Calculated properties

| compound | space group | functional | formation energy [eV/atom] |
|---|---|---|---|
| CSc2SnZn | P4/mmm | GGA-PBEsol | -0.51 |